DFT results

We ran LDA on the neutral Ba self-interstitial in Ba2Pt3Ga in Pmm2 (24-atom host supercell, chemical potentials taken from the elemental phases) (remark: doubtful: it includes the strain energy of another functional's geometry) and found that its defect formation energy is 0.8 eV.